α-phase Al<sub>2</sub>O<sub>3</sub>(0001), bare before modification, O replaced by 2 F, 2.9 per nm², recoil ejection of F from the surface, primary knock-on atom F, 0.32 Å deeper than the outermost atom, 2 F–Al bonds to the slab, directed along the normal toward vacuum, 1.37 nm² cell, 0 K by HSE06 on r2SCAN geometries (remark: not checked against measurements) -> ΔE for removal of neutral F to infinity (all atoms frozen) 7.47 eV
In-Ga-Zn oxide (amorphous, 5:1:3 metal atomic ratio), 8 Ga atoms, melt-quench model no. 5, without defects by r2SCAN meta-GGA (remark: such values missed their lab check; a learned potential made the glass) -> mean absolute C_Q(⁷¹Ga) (all sites) 11.2 MHz, average absolute nuclear quadrupole coupling constant (C_Q) of ⁷¹Ga for the 7 sites with 4-fold oxygen coordination 11.3 MHz
tetragonal Nb<sub>4</sub>N<sub>3</sub> [I4/mmm, no. 139], cadmium on the nitrogen site, lowest-energy inequivalent site, rich limits bounded by the elemental phases or spontaneous vacancy formation, competing compounds not considered by r2SCAN meta-GGA (remark: not checked against measurements) -> heat of solution of bulk cadmium at the Nb-rich limit 7.08 eV, heat of solution of bulk cadmium at the N-rich limit 9.25 eV
SiMe4 adsorbed on bare In0.5Ga0.5As(110), adsorbed without dissociation, 0.69/nm² by r2SCAN+rVV10 (remark: this method missed its lab check; the alloy is an ordered stand-in) -> ΔE<sub>ads</sub> (negative means binding) -0.51 eV
aqueous cleavage of the Si-Si bond of Si(OH)-Si at a corner of a ten-atom cage cut from silicon and capped with H, as on a (111) face (a cluster model of silicon) by water (helped by H3PO4), 3 additional explicit water molecules, 1 M etchant, associative mechanism by PBE0-D3(BJ)/SMD//B3LYP-D4 (remark: this method missed its lab check) -> reactant-complex free energy at 25 °C, referenced to the free reactants 1.3 kJ/mol, G<sub>rel</sub> of the Si–O bond-forming, H-transfer transition state TS1 (25 °C, zero at separated reactants) 84.9 kJ/mol, relative Gibbs energy of intermediate 1 (adduct, 25 °C, separated reactants = 0) 84.3 kJ/mol, G<sub>rel</sub> of intermediate 2 after bond scission and attachment of a new group to the center (25 °C, reference: separated reactants) 98.6 kJ/mol, Gibbs free energy of the product complex relative to the separated reactants at 25 °C -33.1 kJ/mol
gaseous La(NH2)(NEtMe)2, name: amidobis(ethylmethylamido)lanthanum by ωB97X-D3(BJ) -> lanthanum–nitrogen distance (centre to ligand) 2.320 Å, smallest N–La–N bond angle 118 °, largest N–La–N bond angle 121 °
initially bare Au(100), after adsorbing 5.9 S per nm², reaction S(g) → S(surface), 1.34 nm² cell by r2SCAN+rVV10 (remark: this method missed its lab check; a rebuilt layer, which a real surface needn't reach) -> average reaction energy from zero to this coverage -3.70 eV
cubic zirconium(IV) carbide [Fm-3m, no. 225], cobalt on the zirconium site by PBEsol on r2SCAN geometries (remark: not checked against measurements) -> heat of solution of cobalt (references: bulk Co and bulk Zr) 5.70 eV